Computed values

Q: What does GGA-PBE give for alpha″-Fe8N?
A: The lowest plasma frequency of any direction is 3.42 eV, the highest plasma frequency of any direction is 3.92 eV, the root-mean-square Fermi velocity is 2.90 10⁵ m/s, the resistivity times mean free path is 12.0 10⁻¹⁶ Ω m², the resistivity times mean free path, along the best axis is 10.3 10⁻¹⁶ Ω m² and the resistivity times mean free path, along the worst axis is 13.1 10⁻¹⁶ Ω m².

Q: What does r²SCAN give for the nickel aluminum germanide Ni2Al2Ge in P-3m1?
A: The lowest plasma frequency of any direction is 3.51 eV, the highest plasma frequency of any direction is 6.15 eV, the root-mean-square Fermi velocity is 7.88 10⁵ m/s, the resistivity times mean free path is 13.7 10⁻¹⁶ Ω m², the resistivity times mean free path, along the best axis is 10.7 10⁻¹⁶ Ω m² and the resistivity times mean free path, along the worst axis is 31.1 10⁻¹⁶ Ω m².